{"compound": "ZrO2 (polar orthorhombic Pca2₁) doped with Lu on 12.5% of the cation sublattice and charge-balanced by vacancies on 3.12% of O sites", "system": "stress-free, one quasi-random Zr28Lu4O62 cell, single domain, axis 1 the long one and 3 along the polarization as counted from fluorite", "method": "r2SCAN meta-GGA", "remark": "not checked against measurements; functionals disagree widely", "piezoelectric constant e33 [C/m2]": -0.39}
{"compound": "HfO2 (polar orthorhombic Pca2₁) doped with Co on 6.25% of the cation sublattice and charge-balanced by vacancies on 3.12% of O sites", "system": "stress-free, one quasi-random Hf30Co2O62 cell, single domain, axis 1 the long one and 3 along the polarization as counted from fluorite", "method": "HSE06 hybrid DFT", "remark": "not checked against measurements", "piezoelectric constant e33 [C/m2]": -1.08, "piezoelectric constant e31 [C/m2]": -1.73, "piezoelectric constant e32 [C/m2]": -1.42, "piezoelectric constant e15 [C/m2]": -0.30, "piezoelectric constant e24 [C/m2]": 0.42}
{"compound": "wurtzite GaN doped with 8.33% B on the cation sites", "system": "(0001) film at +2% biaxial strain, one quasi-random Ga44B4N48 cell, single domain", "method": "DFT-LDA", "remark": "not checked against measurements", "piezoelectric constant e33 [C/m2]": 0.97, "piezoelectric constant e31 [C/m2]": -0.24, "piezoelectric constant e15 [C/m2]": -0.16, "substrate-clamped piezoelectric coefficient (e31,f) [C/m2]": -0.48}
{"compound": "polar orthorhombic (Pca21) Hf0.5Zr0.5O2 with Yb on 6.25% of the cation sites and compensating vacancies on 1.56% of the O sites", "system": "stress-free, one quasi-random Hf15Zr15Yb2O63 cell, single domain, axis 1 the long one and 3 along the polarization as counted from fluorite", "method": "r2SCAN+rVV10", "remark": "not checked against measurements", "piezoelectric constant e33 [C/m2]": -1.37, "piezoelectric constant e31 [C/m2]": -1.25, "piezoelectric constant e32 [C/m2]": -1.53, "piezoelectric constant e15 [C/m2]": -0.17, "piezoelectric constant e24 [C/m2]": 0.66}
{"compound": "polar orthorhombic (Pca2_1) HfO2, Zr on 75% of cation sites, dopants filling adjacent cation planes in turn, planes normal to the polar phase's c axis", "system": "stress-free, Zr24Hf8O64 cell, single domain, axis 1 the long one and 3 along the polarization as counted from fluorite", "method": "r2SCAN+rVV10", "remark": "not checked against measurements", "piezoelectric constant e33 [C/m2]": -1.58, "piezoelectric constant e31 [C/m2]": -1.63, "piezoelectric constant e32 [C/m2]": -1.77, "piezoelectric constant e15 [C/m2]": -0.25, "piezoelectric constant e24 [C/m2]": 0.71}
{"compound": "ZrO2 (polar orthorhombic Pca2₁) doped with Sr on 6.25% of the cation sublattice and charge-balanced by vacancies on 3.12% of O sites", "system": "(001) film at +2% biaxial strain, one quasi-random Zr30Sr2O62 cell, single domain, axis 1 the long one and 3 along the polarization as counted from fluorite", "method": "DFT-LDA", "remark": "not checked against measurements", "piezoelectric constant e33 [C/m2]": -2.14, "piezoelectric constant e31 [C/m2]": -1.73, "piezoelectric constant e32 [C/m2]": -2.04, "piezoelectric constant e15 [C/m2]": -0.42, "piezoelectric constant e24 [C/m2]": 0.49}
{"compound": "polar orthorhombic (Pca21) HfO2 with Sc on 6.25% of the cation sites and compensating vacancies on 1.56% of the O sites", "system": "(001) film at +2% biaxial strain, one quasi-random Hf30Sc2O63 cell, single domain, axis 1 the long one and 3 along the polarization as counted from fluorite", "method": "r2SCAN+rVV10", "remark": "not checked against measurements", "piezoelectric constant e33 [C/m2]": -1.88, "piezoelectric constant e31 [C/m2]": -2.64, "piezoelectric constant e32 [C/m2]": -1.65, "piezoelectric constant e15 [C/m2]": -0.51, "piezoelectric constant e24 [C/m2]": 0.42}
{"compound": "wurtzite AlN with Zn on 4.17% of the cation sites and Si on 4.17% of the cation sites", "system": "stress-free, one quasi-random Al44Zn2Si2N48 cell, single domain", "method": "r2SCAN meta-GGA", "remark": "not checked against measurements", "piezoelectric constant e33 [C/m2]": 1.40, "piezoelectric constant e31 [C/m2]": -0.56, "piezoelectric constant e15 [C/m2]": -0.30, "substrate-clamped piezoelectric coefficient (e31,f) [C/m2]": -0.94}
{"compound": "Hf0.5Zr0.5O2 (polar orthorhombic Pca2₁) doped with Ba on 3.12% of the cation sublattice and charge-balanced by vacancies on 1.56% of O sites", "system": "(111) film at +3% biaxial strain, one quasi-random Zr16Hf15BaO63 cell, single domain, axis 1 the long one and 3 along the polarization as counted from fluorite", "method": "DFT-LDA", "remark": "not checked against measurements; functionals disagree widely", "piezoelectric constant e33 [C/m2]": -1.54}
{"compound": "HfO2 (polar orthorhombic Pca2₁) doped with Nd on 6.25% of the cation sublattice and charge-balanced by vacancies on 1.56% of O sites", "system": "(111) film at 0% biaxial strain, one quasi-random Hf30Nd2O63 cell, single domain, axis 1 the long one and 3 along the polarization as counted from fluorite", "method": "r2SCAN+rVV10", "remark": "not checked against measurements", "piezoelectric constant e33 [C/m2]": -1.44, "piezoelectric constant e31 [C/m2]": -1.52, "piezoelectric constant e32 [C/m2]": -1.50, "piezoelectric constant e15 [C/m2]": -0.24, "piezoelectric constant e24 [C/m2]": 0.60}
{"compound": "wurtzite Zn0.67Mg0.33O with Be on 8.33% of the cation sites", "system": "stress-free, one quasi-random Zn28Mg16Be4O48 cell, single domain", "method": "HSE06 hybrid DFT", "remark": "not checked against measurements", "piezoelectric constant e33 [C/m2]": 1.34, "piezoelectric constant e31 [C/m2]": -0.56, "piezoelectric constant e15 [C/m2]": -0.37, "substrate-clamped piezoelectric coefficient (e31,f) [C/m2]": -1.24}
{"compound": "polar o-ZrO2 with 6.25% of the cations replaced by Ce", "system": "(001) film at +1% biaxial strain, one quasi-random Zr30Ce2O64 cell, single domain, axis 1 the long one and 3 along the polarization as counted from fluorite", "method": "r2SCAN+rVV10", "remark": "not checked against measurements", "piezoelectric constant e33 [C/m2]": -2.08, "piezoelectric constant e31 [C/m2]": -2.23, "piezoelectric constant e32 [C/m2]": -2.03, "piezoelectric constant e15 [C/m2]": -0.35, "piezoelectric constant e24 [C/m2]": 0.66}